Calculated properties

According to RPBE, a (131) slab of orthorhombic Ti2HfN in C2221 (slab: large) has an adsorption energy of atomic hydrogen at the GGA-RPBE level of -1.267 eV. At the r²SCAN level, triclinic MoGa15Cu16Se24S8 in P1 shows a V/N of 21 Å³ per atom. According to mBJ, orthorhombic Gd2OSe2 in Pnma has a calculated Eg^dir − Eg (mBJ) of 0.02 eV. According to r²SCAN, tetragonal Sr3GeO5 in P4/ncc has a hole polaron level above the VBM of 1.94 eV, a stabilisation energy of the self-trapped hole relative to the delocalised hole of 0.84 eV and an O-centered hole polaron level depth of 1.94 eV.